At the optB88-vdW//rev-vdW-DF2 level, the surface reaction Hf(CH2)(CH3)_ads → Hf(CH3)_ads + CH2_ads at the Hf/N-terminated (100) surface of HfN (remark: this method puts whole depositions too far uphill) shows an energy of reaction with all species adsorbed separately of 1.47 eV. At the r²SCAN level, a W substitutional on In in Al3InP4 (P-43m, #215) (alloy with an ordered atomic arrangement) shows a Bader charge of the W atom in charge state +2 of 1.25 e, a Bader charge of the W atom in charge state +1 of 1.17 e and a Bader charge of the W atom in charge state -1 of 0.86 e. At the rev-vdW-DF2 level, Ni(Me-amd)2 adsorbed on Ni/Si-terminated NiSi(111) precovered with 3.9 CH3 per nm² (1.54 nm² cell, Me-amd: N,N'-dimethylacetamidinate) (remark: this method missed its lab check on clean surfaces; the layer rearranges into a higher form than its reference, and a lower one may exist) shows an adsorption energy ΔE_ads (exothermic negative) of -3.19 eV and an adsorption energy penalty vs. the clean surface (positive = weaker binding) of 1.69 eV. According to PBEsol on HSE06 geometries, a defect pair of a Mg substitutional on Si and a Sc substitutional on Si in 4H-carborundum (P63mc, #186) (4H polytype, charge +1, spin 2, on the hexagonal site of Si and the quasi-cubic site of Si, about Cs symmetry, nucleus: Si with 4 C at 1.86 to 1.89 Å, 5.98 Å from the atom with the most spin, mean of 2 alike) (remark: the ground state is unsure; not a gapped ground state in this method) has a net spin within the atom's Voronoi cell of 0.011 electrons. At the DD-r2SCAN + one-dimensional multiphonon theory with HSE06 coupling level, a defect pair of an O-site vacancy and H at an interstitial site in monoclinic hafnium dioxide (4-coordinate O site, mean O–Hf bond length 2.20 Å, spin-only moments 0 μB (charge -1) and 1 μB (charge -2)) (remark: such values missed their lab check badly, and real capture can be far faster) shows a direct non-radiative multiphonon capture cross-section for electrons at 300 K, defect initially in charge state -1 of 6.1e-16 cm². According to HSE06 + transition-state theory with a kT/h prefactor, an N vacancy near the interface of Al2SiO5 on GaN(0001) (0.8 Å into the GaN from interface 2, the N face, (000-1), of GaN against Al2SiO5, total charge +1, reaction: among the atoms of the N vacancy + H2, a step that breaks Ga-H and Si-H and forms Ga-H and Si-H) (remark: one path at one site in one model; a more direct path may be much lower; not checked against measurements) has a decadic logarithm of the forward rate constant in 1/s, corrected for zero-point energy, at 125 °C of 0.5, a decadic logarithm of the forward rate constant in 1/s, corrected for zero-point energy, at 400 °C of 5.8, a log10 kr (s⁻¹, ZPE-corrected, T = 125 °C) of 0.5 and a log10 kr (s⁻¹, ZPE-corrected, T = 400 °C) of 5.8. According to r²SCAN, a defect pair of a S substitutional on O and a native O interstitial in alpha-quartz silicon dioxide (lowest-energy configuration for each charge state) (remark: not checked against measurements) has a relaxation volume for q = +1, EF at the VBM of 33.6 Å3 and a relaxation volume at charge +1, Fermi level at the bottom of the conduction band of 48.5 Å3. According to TASK, O-vacancy defect near the interface of an amorphous Al2O3 film on amorphous SiO2 (within non-crystalline SiO2, 0.5 Å from interface no. 1) (remark: one site in one model; a metastable level in HSE06; includes a wider rearrangement of the stack; the same calculation in HSE06 missed its lab check) has a +2/+1 trap level above the valence band edge of amorphous Al2O3 of 2.64 eV. According to r²SCAN, Si-site Ta at the commensurate tetragonal MoSi2(110)/TiN(111) heterointerface, Ti-terminated on the TiN side (area per solute 0.71 nm², supercell with 4:9 surface cells, rotation angle 0.1°, in-plane strains in TiN of 0.9% and 0.6%) (remark: this method missed its lab check; an idealized interface, with no sites tried inside the TiN; the conductor would break within itself first) has a change in ideal work of separation per segregant atom, Rice-Wang thermodynamic model, segregant on the MoSi2 fracture surface (negative if embrittling) of -0.98 eV and a ΔW_sep/A, solute on the MoSi2 fracture surface of -0.22 J m⁻². At the RPBE on rescaled r2SCAN geometries level, a freestanding 1.25-nm-thick (110)-oriented thin film of osmium monosilicide (Pm-3m, #221) (number of atomic layers: 6, T: 300 K, transport axis: [1-10]) (remark: not checked against measurements) shows a ballistic conductance normalised to width of 7.62 G₀/nm, a specific ballistic conductance Gb/A of 0.469 ×10¹⁵ S/m², a ballistic conductance per area normalized to the bulk value of 0.975 and a conductivity ratio σ/σ_bulk assuming equal, constant relaxation times of 0.457. According to r2SCAN on r2SCAN+rVV10 geometries, an S atom (bonded to H and C, and to 2 Co of the surface) of intact adsorbed PhSH on bare Co(0001) slab (adsorbed at a surface density of 1.19 × 10¹⁴ per cm²) (remark: at best metastable, as a reacted form is lower) has a ground-state Bader charge of S of -0.07 e, a net Bader charge of the core-ionized sulfur atom, core-hole charge included of -0.24 e and a Bader electrons gained by the adsorbate upon core-hole creation (overestimates the charge transfer) of 0.85. According to r2SCAN+rVV10, the etch step (*Si)SiBr3 + HBr(g) → *SiH + SiBr4(g) (HBr breaking the last Si-Si back bond; once the site has reacted with 2 HBr) on Si(111) with a single hydrogen atom chemisorbed on each first-layer silicon atom (lateral cell size: 1.15 nm²) (remark: its k-points omit Γ, so the gap may be too wide) has a vacuum-referenced highest occupied eigenvalue of the slab prior to the step of -5.42 eV and a slab conduction band minimum (CBM) including surface states, relative to vacuum, before reaction of -3.93 eV. According to r2SCAN+rVV10 on r2SCAN geometries, an In atom dissolved interstitially in amorphous HfO2 (q = +3, midgap Fermi level, mean over the most stable site in each supercell) (remark: not checked against measurements; a learned potential made the glass; the glass settled further in some cells) has a solution energy referenced to bulk In of 0.23 eV and a solution energy relative to an isolated In atom of -2.42 eV. According to r2SCAN-D4//ωB97X-D3(BJ), the homogeneous gas reaction in which TaCl5 and Ga(CH3)3 swap ligands to yield Ta(CH3)Cl4 and Ga(CH3)2Cl (remark: not checked against measurements) has an enthalpy of reaction at 298 K of -18.9 kJ/mol. According to HSE06, a defect pair of a N substitutional on O and a N substitutional on O in monoclinic zirconium oxide (charge +1, spin 1/2, on the O site with 3 Zr at a mean 2.09 Å and the O site with 3 Zr at a mean 2.09 Å, about C1 symmetry, nucleus: O with 3 Zr at 2.06 to 2.12 Å, 2.74 Å from the atom with the most spin) has an isotropic part of the ¹⁷O hyperfine tensor of -6.16 MHz, a ¹⁷O dipolar hyperfine coupling T (A∥ = a_iso + 2T) of -3.01 MHz, a ¹⁷O nuclear quadrupole coupling e²Qq/h of -0.86 MHz, a quadrupolar asymmetry parameter ηQ of 0.37, a net spin within the atom's Voronoi cell of 0.017 electrons and a net s-electron spin within the atom's projector augmented-wave sphere of 0.001 electrons. According to rev-vdW-DF2, the reaction IrCp(CO)2* → IrCp(CO)* + CO* on Ir(211) precovered with 7.7 O per nm² (periodic surface cell of 1.82 square nanometres) has an Ir-C bond length in the transition state (breaking bond) of 2.33 Å, a ν‡ (magnitude of the imaginary frequency, fixed slab) of 172 1/cm, a Bader charge on the adsorbate in the transition state (net) of 0.00 e and a ΔE_ZPE‡ for the forward reaction of -0.01 eV.